CHGNet 0.3.0 (machine-learned potential) predicts that the (110) surface of zincblende InP in F$\bar{4}$3m (d$_{slab}$ = 10.4 Å) has a surface energy of 0.20 J/m². Experimentally, the (110) surface of InP (F-43m) has a surface energy of 0.86 J/m² ((110) face, fracture surface energy). GGA-PBE predicts that the (001) surface of monoclinic O$_{2}$Zr (d$_{slab}$ = 5.3 Å) has a surface energy of 1.05 J/m². In the lab, O2Zr (monoclinic, P21/c) shows a mean surface energy of 2.9 J/m² (surface enthalpy, hydrated surface, averaged over facets, calorimetry on nanoparticles). GGA-PBEsol gives the (010) facet of In$_{4}$GaAlN$_{6}$ in Cm, no. 8 (slab thickness = 15.3 Å) a surface energy of 1.59 J/m². GGA-PBEsol predicts that the (11$\bar{2}$0) surface of FePd in R$\bar{3}$m (d$_{slab}$ = 6.8 Å) (remark: doubtful: it includes the strain energy of another functional's geometry) has a surface energy of 2.21 J/m². PET-OMAD-S (machine-learned potential) gives the (100) surface of MnP-type GePt (d$_{slab}$ = 11.5 Å) a surface energy of 1.49 J/m². GGA-PBE gives the (001) surface of marcasite CrSb$_{2}$ (d$_{slab}$ = 4.7 Å) (remark: doubtful: it includes the strain energy of another functional's geometry) a surface energy of 0.64 J/m². PBE+D3 gives the (010) surface of GeO$_{6}$Te$_{2}$ in P2$_{1}$/c (d$_{slab}$ = 10.3 Å) (remark: doubtful: it includes the strain energy of another functional's geometry) a surface energy of 0.95 J/m². GGA-PBE gives the (110) surface of MoCrAl in I4mm (10.8 Å film) (remark: doubtful: it includes the strain energy of another functional's geometry) a surface energy of 2.15 J/m². EAM (force field) gives the (111) surface of Ni in Fm$\bar{3}$m (d$_{slab}$ = 10.0 Å) a surface energy of 1.62 J/m². Experimentally, Ni (Fm-3m) has a mean surface energy of 2.28 J/m² (crystal-vapor). MACE-MPA-0 (machine-learned potential) gives the (11$\bar{2}$0) surface of N$_{2}$SnZn in R3m (d$_{slab}$ = 10.2 Å) a surface energy of 1.04 J/m². SevenNet-l3i5 (machine-learned potential) predicts that the (010) surface of GeMoSi$_{3}$W in Amm2 (d$_{slab}$ = 4.6 Å) has a surface energy of 1.25 J/m². SevenNet-l3i5+D3(BJ) (machine-learned potential) predicts that the (010) surface of Cd3ZnTe4 in Cm (11.3 Å film) has a surface energy of 0.32 J/m². MACE-MPA-0 (machine-learned potential) predicts that the (11$\bar{2}$0) surface of WC-type NNb in P$\bar{6}$m2 (d$_{slab}$ = 10.4 Å) has a surface energy of 2.39 J/m². r²SCAN predicts that the (010) surface of LiBO2 in P21/c (6.6 Å film) has a surface energy of 0.70 J/m². r²SCAN gives the (001) surface of Cu in Fm$\bar{3}$m (d$_{slab}$ = 10.7 Å) a surface energy of 1.75 J/m². As measured, Cu (Fm-3m) has a mean surface energy of 1.72 J/m² (solid at melting point). PET-OMat-S (machine-learned potential) gives the (100) surface of O$_{4}$TiV in P$\bar{4}$2$_{1}$m (d$_{slab}$ = 4.6 Å) a surface energy of 0.69 J/m². PBE+D4 gives the (110) surface of rock-salt NaBr in Fm-3m (4.3 Å film) a surface energy of 0.29 J/m². In experiments on NaBr (Fm-3m), the surface energy is 0.178 J/m² ((001) face, extrapolated to 0 K, cleavage or contact angle). MACE-MPA-0 (machine-learned potential) predicts that the (100) surface of IrO2 in P42/mnm (11.4 Å film) has a surface energy of 1.75 J/m². PW91 predicts that the (100) surface of Ag$_{3}$Mg in I4/mmm (d$_{slab}$ = 10.2 Å) (remark: doubtful: it includes the strain energy of another functional's geometry) has a surface energy of 0.90 J/m². optB86b-vdW predicts that the (001) surface of N$_{2}$NbTi in I4$_{1}$/amd (d$_{slab}$ = 6.4 Å) (remark: doubtful: it includes the strain energy of another functional's geometry) has a surface energy of 1.68 J/m². GGA-PBEsol gives the (001) surface of CoIr2 in C2/c (10.8 Å film) a surface energy of 2.55 J/m². GGA-PBEsol predicts that the (11$\bar{2}$0) surface of Co$_{2}$Fe in P$\bar{3}$m1 (d$_{slab}$ = 6.2 Å) has a surface energy of 2.81 J/m². GGA-PBEsol predicts that the (110) surface of chalcopyrite P$_{2}$SiZn in I$\bar{4}$2d (d$_{slab}$ = 7.6 Å) has a surface energy of 0.95 J/m². GGA-PBEsol predicts that the (10$\bar{1}$0) surface of wurtzite InN (d$_{slab}$ = 9.2 Å) has a surface energy of 1.34 J/m².